Computed values

| crystal | system | method | remark | result |
|---|---|---|---|---|
| α-cristobalite SiO2(101) with 4.9 single silanols per nm² | reaction O-VCl3* + H2O → O-VCl2(OH)* + HCl (co-reactant's ligand exchange; following O-H* + VCl4 → O-VCl3* + HCl; the grafted V is bonded to one O and one OH of the surface), 1.63 nm² cell | HSE06-D3(BJ)//r²SCAN+rVV10 | r2SCAN+rVV10 missed its lab check on barriers | ΔE‡ (from the adsorbed state) 0.79 eV; transition-state energy relative to the separated reactants -0.25 eV; barrier for the back reaction of the adsorbed products 0.16 eV; overall kinetic barrier for reaction and desorption (largest cumulative climb between any state and a later one) 1.13 eV |
| amorphous Ga2O3 | O atom (bonded to 3 Ga; 2.50 Å from the defect) at interstitial H (charge -1; as H on metal; nearest metals Ga at 1.7 Å, Ga at 1.8 Å, Ga at 2.6 Å, Ga at 2.9 Å and Ga at 3.2 Å) | r²SCAN | not checked against measurements; a learned potential made the glass; usually not the lowest form at this charge; without the cell's charged background, about 0.2 eV higher per unit of positive charge; with the core hole its sign may differ | initial-state ΔBE(O 1s) vs. the O mean in the defect-free film -0.67 eV; change in the atom's initial-state O 1s binding energy on introducing the defect -0.14 eV |
| SiCl2 on Ru/Si-terminated CsCl-type RuSi(110) precovered with 14.4 Si atoms per square nanometre | surface cell area 0.97 nm² | rev-vdW-DF2 | the surface itself rearranges | minimum Si-Si bond length between adsorbate and surface 2.32 Å; Cl–Si bond length in the adsorbate 2.08 Å |
| clean InAs(001) β2(2×4) | reaction InCl(g) → InCl* (adsorption of a growth species), 2.96 nm² surface cell | r²SCAN+rVV10 | not checked against measurements | energy change on adsorption ΔE -1.63 eV |
| SiO2 on the (110) surface of Si0.75Ge0.25 constrained in plane to the silicon lattice | O atom (bonded to 2 Si at 1.61 to 1.65 Å with an angle of 138°; 3.3 Å from the defect's centre; 0.4 Å into the amorphous SiO2 from the interface) at a Si dangling bond (backed by three Si, a centre of the Pb family) (charge 0; spin moment 1 μB; 1.0 Å into the Si0.75Ge0.25 from the interface) in a stack | PBEsol ΔSCF on HSE06 geometries | atoms' shifts narrowly missed their lab check; one small model of the interface | O 1s binding energy shift due to initial-state effects, relative to the line averaged over the interior of the amorphous SiO2 before the defect is introduced 0.05 eV; ΔBE(O 1s), final-state component, w.r.t. avg. BE inside defect-free a-SiO2 -1.07 eV |
| ferroelectric Pca2_1 Hf0.5Zr0.5O2(111) film sandwiched between Ru(0001) electrodes under short-circuit conditions | N = 6 cation planes, ordered solid solution, hcp Ru coherently strained to the film, abrupt single-domain slab, P measured from cubic Fm-3m fluorite, one monolayer of Mo in place of the top electrode's first plane, polarized away from the top interface | LDA on r²SCAN+rVV10 geometries | not checked against measurements | ΔSBH_n (top interface, relative to unmodified) -0.57 eV |
| GaAlAs2 (P-4m2) with Be on 12.5% of the Ga sites (1.4×10²¹ cm⁻³) | ordered alloy, periodic array of neutral dopants, at the undoped r2SCAN lattice, no spin-orbit coupling | TASK on r²SCAN geometries | not checked against measurements | doped-to-undoped band velocity ratio at the Fermi surface, corrected for supercell band folding 0.98; unfolded-band spectral weight at k_F 97 %; site-projected band weight on Be (Fermi surface) 1.5 %; Fermi-surface band character from the original atom on the dopant site, before substitution 1.8 % |
| polar orthorhombic (Pca21) HfO2 with Al on 6.25% of the cation sites and Nb on 6.25% of the cation sites | (001) film at 0% biaxial strain, one quasi-random Hf28Al2Nb2O64 cell, uniform polarization reversal through the tetragonal structure | HSE06 on r²SCAN+rVV10 geometries | not checked against measurements; the tetragonal structure is distorted | polarization reversal barrier 43.1 meV per formula unit |
| In-Ga-Zn oxide (amorphous, 3:2:1 metal atomic ratio) | Ga atom (bonded to 5 O; 3.42 Å from the defect) at interstitial H (charge +1; as a hydroxyl; nearest metals Zn at 2.4 Å, In at 2.6 Å, Zn at 2.8 Å, Ga at 3.2 Å and Ga at 3.4 Å) | LAK on r²SCAN geometries | such values missed their lab check; a learned potential made the glass | ⁷¹Ga quadrupolar coupling constant C_Q 20.8 MHz |
| amorphous In-Zn-O with In:Zn = 5:1 | O atom (of a hydroxyl; neighbours In at 2.12 Å (which has 5 O), In at 2.21 Å (6 O); H at 0.993 Å; 0.99 Å from the defect) at interstitial H (charge +1; as a hydroxyl; nearest metals In at 2.6 Å, In at 2.7 Å, In at 2.8 Å, In at 2.9 Å and In at 3.1 Å), spectral broadening 1 eV, measured ZnO peak used as the energy calibration standard | r²SCAN with half a core hole | not checked against measurements; a learned potential made the glass | cross section at the 1st of 3 maxima in the O K-edge NEXAFS spectrum 0.70 Mb; peak absorption cross section at the oxygen K edge (2nd peak out of 3) 1.44 Mb; O K-edge NEXAFS cross section at the 3rd of 3 maxima 0.43 Mb |
| Ge(100)-(2×1):H, one H per surface dimer atom | reaction Ge-H* + SiH(NMe2)3 → Ge-SiH(NMe2)2* + HNMe2 (ligand exchange on a hydrogen-ended surface), 1.28 nm² surface cell | HSE06-D3(BJ)//r²SCAN+rVV10 | not checked against measurements; includes a rearrangement after desorption | E_des (product) -0.13 eV |
| O-precovered Ir(111) (θ_O = 0.25 ML, fcc hollow, 2×2) | reaction RuCp2 → C10H9Ru* + H* (dissociative adsorption), 1.02 nm² surface cell | rev-vdW-DF2//r²SCAN+rVV10 | r2SCAN+rVV10 missed its lab check on barriers; a higher saddle may lie on the way; the saddle covers only a later part of the step; the saddle covers only part of the step | barrier for the reverse reaction 0.05 eV |